DFT-PBE gives a 2D form of Bi2Te3 (R-3m, #166) (N = 3 layers) an ionization energy of 4.89 eV. In the lab, Bi2Te3 (R-3m) shows an ionisation energy of 5.3 eV (photoemission threshold). rVV10 predicts that a sheet of C (R-3m) (1 layer) has a cleavage energy of 0.38 J/m2. DFT-PBEsol gives an O dopant on a F site in CaF2 (Fm-3m, #225) (1 out of 16) (remark: doubtful: the cells may differ in a second way, such as a distortion that only some of them made, so their differences needn't come from the stated change) a substitution energy of 4.68 eV. HSE06@PBE predicts that the (001) facet of Ta3N5 (Cmcm, #63) (10.2 Å thick) has a calculated band gap of 2.39 eV. HSE06@PBE predicts that the (010) facet of Al6As4SbP (Cm, #8) (12.3 Å thick) has an ionization energy of 5.56 eV. DFT-PBE gives the (010) facet of ordered NbAs0.5P0.5 (Imm2, #44) (6.8 Å thick) a density of states within about 0.2 eV of the Fermi level of 0.585 states/eV per atom. DFT-PBE predicts that the (110) facet of WAs2 (C2/m, #12) (6.2 Å thick) has a density of states within about 0.2 eV of the Fermi level of 0.655 states/eV per atom. DFT-PBE predicts that Mn2CdSi (P4/mmm) has a net moment of 1.13 μB/atom.